Computed values

tetragonal MgAg₆Al (P4/mmm, tetragonal) by DFT-PBEsol (remark: without LO-TO splitting) => highest Γ-point phonon frequency 234 1/cm
orthorhombic Al₂In₂N₂PAs (Pmm2, orthorhombic), +1% biaxial strain in the (100) plane by DFT-HSE06 (remark: without LO-TO splitting) => highest Γ-point phonon frequency 548 1/cm
tetragonal InBSb₂ (P4̄m2, tetragonal), -2% uniaxial strain along [100] by PET-OMat-S (machine-learned potential) (remark: without LO-TO splitting) => highest Γ-point phonon frequency 493 1/cm
tetragonal TlNa₂CuO₂ (I4mm, tetragonal) by PET-MAD-S 1.6+D3(BJ) (machine-learned potential) (remark: without LO-TO splitting) => highest Γ-point phonon frequency 640 1/cm